Formula, Space group, Case, Method, D(E) averaged from about 0.4 eV below to about 0.4 eV above EF [states/eV per atom]
CuInSiO4, I2_12_12_1, at 3 GPa, r2SCAN meta-GGA, 0.346
Ti3PtSi4, P21/m, +1.2% uniaxial strain along [100], DFT (PBEsol), 0.518